Simulation summary

DFT (LDA) run on rhombohedral Ga2Se2Te in R-3m, +0.5% biaxial strain in the (0001) plane finished: density of states within about 0.2 eV of the Fermi level = 0.307 states/eV per atom, energy relative to the unstrained cell = 0.433 meV/atom, mean in-plane stress, positive in tension = 0.640 GPa
rMS-RPBEl run on trigonal SnPb2Se3 in P-3m1 (remark: doubtful: it includes the strain energy of another functional's geometry) finished: formation energy = -0.41 eV per atom
DFT (PBEsol) run on KAsF4 in C2, +1.5% biaxial strain in the (001) plane finished: volume = 17.6 Å³ per atom
DFT (LDA) run on tetragonal Pt2Al3 in I4/mmm, on the lattice of Co2Al3 finished: density of states within about 0.2 eV of the Fermi level = 0.205 states/eV per atom
PBEsol+DMFT run on cubic HfRhP in F-43m finished: largest lasting moment of a d shell in the paramagnet = 0.025 μB, largest instantaneous moment of a d shell = 1.187 μB
DFT (PBEsol) run on monoclinic KAgZn3O4 in Cm finished: volume = 13.3 Å³ per atom
MACE-MPA-0 (machine-learned potential) run on orthorhombic Cu2GeSSe2 in Cmc21, +2.4% biaxial strain in the (010) plane (remark: without LO-TO splitting) finished: highest zone-center phonon = 285 cm⁻¹
DFT (PBEsol) run on Ag2ZnSnS4 in I-42m, +1% biaxial strain in the (110) plane (remark: without LO-TO splitting) finished: highest zone-center phonon = 327 cm⁻¹
DFT (r2SCAN) run on orthorhombic Cd3Zn2Te5 in Imm2 finished: hole mass (harmonic mean over directions) = 0.248 m_e
MACE-MPA-0 (machine-learned potential) run on tetragonal MgScSn2 in P4/mmm finished: lowest optical phonon at the zone centre (negative if imaginary) = 89.99 cm⁻¹
DFT (LDA) run on C40 tungsten silicide finished: lowest optical phonon at the zone centre (negative if imaginary) = 157.2 cm⁻¹
DFT (LDA) run on monoclinic Sr2Mg3AsP7 in Cm (remark: doubtful: it includes the strain energy of another functional's geometry) finished: energy of mixing from Sr5AsP7 and Mg5AsP7 in the Cm structure = 10.25 meV/atom